chalcopyrite InGaP2 (space group I-42d), (110) surface, 4.0 Å film | DFT-PBE | ionization potential (IP) 5.5 eV
AlVC2 (space group R3m, No. 160), (11-20) slab, d_slab = 9.8 Å | DFT-PBE | ionization potential (IP) 4.6 eV